Calculated properties

Q: What does harmonic transition-state theory on RPBE//rev-vdW-DF2 give for the surface reaction SiCl3N(C(CH3)(NCH(CH3)2))(CH(CH3)2)(ads) → SiCl2N(C(CH3)(NCH(CH3)2))(CH(CH3)2)(ads) + Cl(ads) on CoSi(100) with Co/Si termination?
A: The log10 k_b (s⁻¹ per site, unit coverages) at 300 °C is -2.5 and the log₁₀ of the surface reaction probability per collision from the gas phase at 300 °C is -21.2.

Task: estimate the r2SCAN ΔSCF result for an O atom (neighbours Ga at 1.82 Å (which has 4 O), Zn at 1.86 Å (3 O), Zn at 1.88 Å (3 O); 3.32 Å from the defect) at an O vacancy (charge 0; the missing O was bonded to 1 In, 1 Ga and 1 Zn; nearest metals In at 1.7 Å, Ga at 1.7 Å, Zn at 2.4 Å, Ga at 3.0 Å and Zn at 3.7 Å) in amorphous InGaZnO4 of low density (4.75 g/cm³) (remark: not checked against measurements; a learned potential made the glass).
Answer: O 1s chemical shift in binding energy, referenced to the average of all O sites in the defect-free film 0.29 eV